In2AlAs3 (space group Imm2), (100) surface plane, 6.3 Å thick film; PBE+D3(BJ); conduction band minimum below the vacuum level: 4.6 eV
ordered Cd0.2Hg0.2Zn0.6S (space group R3m); PET-OMAD-S (machine-learned potential); second-order elastic constant C44: 21.11 GPa
MnFePdNi (space group Pmm2); DFT (LDA); magnetic moment: 1.8 Bohr magnetons per atom
ZnGa2S4 (space group I-42m), (101) surface, 9.3 Å film; DFT-r2SCAN; valence band maximum below the vacuum level: 6.6 eV
LaFeSi (space group P4/nmm), (100) surface, 6.1 Å film; vdW-DF-C09; magnetic moment: 0.3 Bohr magnetons per atom
TaNiSi (space group F-43m), (110) surface plane, 4.0 Å thick film; DFT-PBEsol; avg. NN distance r_NN: 2.361 Å; distance between the top and bottom atomic planes of the slab: 2.074 Å; shortest interatomic distance: 2.315 Å
ordered TiPtSi0.5Ge0.5 (space group P-4m2), Co_Pt defect, sublattice concentration 1/8; DFT-r2SCAN; a-axis length: 4.148 Å; c-axis lattice parameter: 5.874 Å; avg. dopant–NN distance (8 neighbors): 2.435 Å; change in cell volume per atom: -1.934 %
Co2AgCu (space group Cm), (010) surface, 6.5 Å film; EAM (force field); surface energy σ: 1.6 J/m^2